Simulation summary

Formula, Space group, System, Theory, Remark, Result
one Zn atom on free-standing graphene with a divacancy whose 4 rim atoms each carry one H, -, at the transition state for passing through, r²SCAN+rVV10, -, minimum Zn–H distance 1.86 Å
Si₃H₈* dissociation into SiH₃SiH₂SiH₂* and H* on Si-terminated NbSi₂(101̄2) with 16.3 preadsorbed F atoms per nm², -, 1.53 nm² of surface per periodic cell, harmonic transition-state theory on RPBE//rev-vdW-DF2, "the layer has a lower arrangement that the search missed; the barrier may be far too high, as the path may not begin at the reactant's lowest pose; the surface itself rearranges; counts from the reactant's rearranged layer; the top may be too high, as its layer is in a higher form than the reactant's; may include a further rebuilding of the surface", "log10 of the reactive sticking coefficient at 300 °C, neglecting site blocking by the layer -31.4"
monoclinic ZrO₂, "P2₁/c, monoclinic", "complex formed by a La-for-Zr substitution and an O-site vacancy, charge -1, on the O site with 3 Zr at 2.05 to 2.16 Å, atom: O with 2 Zr at 1.99 to 2.10 Å and 1 La at 2.25 Å, 2.3 Å from the defect", PBEsol ΔSCF on r²SCAN geometries, such values missed their lab check, O 1s XPS chemical shift vs. the equivalent site in the defect-free crystal -0.47 eV; O 1s XPS chemical shift vs. the mean of all oxygen sites in the defect-free crystal -0.69 eV
vacuum-separated Hf₀.₅Zr₀.₅O₂ (111) slab containing 6 cation planes and constructed from the non-centrosymmetric orthorhombic structure (space group Pca2_1), -, "c polar axis, Hf and Zr ordered in alternate planes, 1×2 lateral cell, 2 pairs of OH⁻ (positive face) and H⁺ (negative face), 2 Y at Hf sites plus 1 O vacancy per 91 Å² cell, dopants in the surface cation layer of the negative face", PBEsol on r²SCAN+rVV10 geometries, not checked against measurements; includes a lasting rearrangement of the host, dopant formation energy with bixbyite Y₂O₃ as source and monoclinic HfO₂ as sink -0.658 eV per Y